{"compound": "amorphous In-Ga oxide (In:Ga = 1:1)", "system": "O atom (bonded to 3 In and 1 Ga; 3.33 Å from the defect) at an O vacancy with one H 3.2 Å away (charge -1; as H on metal; the missing O was bonded to 3 In and 1 Ga; the metals nearest to the vacant site are Ga at 1.7 Å, In at 1.8 Å, In at 2.5 Å, Ga at 3.6 Å and Ga at 3.7 Å)", "method": "r2SCAN meta-GGA", "remark": "such values missed their lab check; a learned potential made the glass; metals trap two of the electrons, and in HSE06 such forms are almost never as stable as charge +1", "oxygen-17 quadrupolar coupling C_Q [MHz]": -1.37, "quadrupolar asymmetry parameter ηQ": 0.85}
{"compound": "amorphous indium gallium zinc oxide with an atomic ratio of In:Ga:Zn = 3:1:2", "system": "O atom (bonded to 2 In, 1 Ga and 1 Zn; 3.33 Å from the defect) at interstitial H (charge +1; as a hydroxyl; nearest metals Zn at 2.4 Å, In at 2.5 Å, Zn at 2.7 Å, In at 2.8 Å and Ga at 2.8 Å)", "method": "LAK on r2SCAN geometries", "remark": "such values missed their lab check; a learned potential made the glass; the sign means little, as η is near 1", "oxygen-17 quadrupolar coupling C_Q [MHz]": -1.00}
{"compound": "non-crystalline In-Ga oxide of metal composition In:Ga = 1:5", "system": "O atom (bonded to 1 In and 2 Ga at 1.86 to 2.11 Å) (the lower in coupling of 2 such), non-defective cell, melt-quench realization 4", "method": "r2SCAN with semicore states", "remark": "such values missed their lab check; a learned potential made the glass", "oxygen-17 quadrupolar coupling C_Q [MHz]": 4.07}
{"compound": "non-crystalline Ga-Zn oxide of metal composition Ga:Zn = 5:1", "system": "O atom (bonded to 3 Ga; to 3 Ga and 1 Zn without the defect; 2.78 Å from the defect) at an O vacancy (charge 0; the missing O was bonded to 3 Ga and 1 Zn; nearest metals Ga at 1.6 Å, Ga at 1.8 Å, Ga at 2.1 Å, Zn at 2.7 Å and Ga at 3.5 Å)", "method": "HSE06 on r2SCAN geometries", "remark": "such values missed their lab check; a learned potential made the glass", "oxygen-17 quadrupolar coupling C_Q [MHz]": 3.87}
{"compound": "amorphous In-Ga-Zn oxide (In:Ga:Zn = 3:2:1)", "system": "O atom (bonded to 1 In, 1 Ga and 2 Zn; 2.87 Å from the defect) at an O vacancy (charge 0; the missing O was bonded to 1 In, 1 Ga and 2 Zn; nearest metals Ga at 1.7 Å, Zn at 2.0 Å, In at 2.4 Å, Zn at 2.5 Å and Ga at 3.2 Å)", "method": "LAK on r2SCAN geometries", "remark": "such values missed their lab check; a learned potential made the glass", "oxygen-17 quadrupolar coupling C_Q [MHz]": -1.93}
{"compound": "non-crystalline In-Zn oxide of metal composition In:Zn = 1:3", "system": "O atom (bonded to 1 In and 3 Zn; 3.48 Å from the defect) at an O vacancy with one H 3.9 Å away (charge -1; as H on metal; the missing O was bonded to 1 In and 3 Zn; the metals nearest to the vacant site are Zn at 1.5 Å, Zn at 1.7 Å, Zn at 1.8 Å, Zn at 2.6 Å and Zn at 2.9 Å)", "method": "r2SCAN meta-GGA", "remark": "such values missed their lab check; a learned potential made the glass; metals trap two of the electrons, and in HSE06 such forms are almost never as stable as charge +1; the sign means little, as η is near 1", "oxygen-17 quadrupolar coupling C_Q [MHz]": -2.17, "quadrupolar asymmetry parameter ηQ": 0.90}
{"compound": "non-crystalline In-Zn oxide of metal composition In:Zn = 1:2", "system": "O atom (bonded to 4 Zn; to 3 Zn without the defect; 3.98 Å from the defect) at interstitial H (charge -1; as a hydroxyl; nearest metals Zn at 2.4 Å, Zn at 2.5 Å, Zn at 2.5 Å, Zn at 2.5 Å and In at 3.1 Å)", "method": "r2SCAN meta-GGA", "remark": "such values missed their lab check; a learned potential made the glass; it may ionize in a larger cell; metals trap two of the electrons, and in HSE06 such forms are almost never as stable as charge +1; includes a lasting rearrangement of the glass", "oxygen-17 quadrupolar coupling C_Q [MHz]": -1.93, "quadrupolar asymmetry parameter ηQ": 0.60}
{"compound": "Ga2O3 in the amorphous phase", "system": "O atom (bonded to 4 Ga at 1.83 to 2.03 Å), non-defective cell, melt-quench realization 6", "method": "LAK on r2SCAN geometries", "remark": "such values missed their lab check; a learned potential made the glass", "oxygen-17 quadrupolar coupling C_Q [MHz]": -1.93}
{"compound": "amorphous Ga-Zn oxide (Ga:Zn = 1:1)", "system": "O atom (bonded to 2 Ga and 1 Zn; 2.85 Å from the defect) at an O vacancy (charge 0; the missing O was bonded to 1 Ga and 2 Zn; nearest metals Ga at 1.4 Å, Zn at 1.5 Å, Zn at 1.8 Å, Ga at 3.3 Å and Ga at 3.4 Å)", "method": "r2SCAN meta-GGA", "remark": "such values missed their lab check; a learned potential made the glass; the sign means little, as η is near 1", "oxygen-17 quadrupolar coupling C_Q [MHz]": 4.32, "quadrupolar asymmetry parameter ηQ": 0.94}
{"compound": "amorphous Ga-Zn oxide (Ga:Zn = 1:5)", "system": "O atom (bonded to 4 Zn; 3.41 Å from the defect) at an O vacancy (charge 0; the missing O was bonded to 4 Zn; nearest metals Zn at 1.5 Å, Zn at 1.7 Å, Zn at 2.4 Å, Zn at 2.9 Å and Zn at 3.0 Å)", "method": "LAK on r2SCAN geometries", "remark": "such values missed their lab check; a learned potential made the glass; includes a lasting rearrangement of the glass", "oxygen-17 quadrupolar coupling C_Q [MHz]": 2.21}
{"compound": "amorphous indium gallium zinc oxide with an atomic ratio of In:Ga:Zn = 1:1:4", "system": "O atom (bonded to 1 In, 1 Ga and 2 Zn; 2.78 Å from the defect) at an O vacancy holding one H (charge -1; as H on metal; the missing O was bonded to 1 In and 2 Zn; nearest metals Zn at 1.6 Å, Zn at 1.8 Å, In at 1.8 Å, In at 2.8 Å and Zn at 2.8 Å)", "method": "LAK on r2SCAN geometries", "remark": "such values missed their lab check; a learned potential made the glass; metals trap two of the electrons, and in HSE06 such forms are almost never as stable as charge +1", "oxygen-17 quadrupolar coupling C_Q [MHz]": 2.96}
{"compound": "amorphous indium gallium zinc oxide with an atomic ratio of In:Ga:Zn = 5:1:3", "system": "O atom (bonded to 1 In and 2 Zn; to 2 In and 2 Zn without the defect; 2.46 Å from the defect) at an O vacancy with one H 2.4 Å away (charge -1; as H on metal; the missing O was bonded to 2 In, 1 Ga and 1 Zn; the metals nearest to the vacant site are In at 1.5 Å, In at 1.8 Å, Zn at 2.6 Å, Ga at 2.9 Å and Zn at 3.7 Å)", "method": "HSE06 on r2SCAN geometries", "remark": "such values missed their lab check; a learned potential made the glass; it may ionize in a larger cell; metals trap two of the electrons, and in HSE06 such forms are almost never as stable as charge +1", "oxygen-17 quadrupolar coupling C_Q [MHz]": 3.52}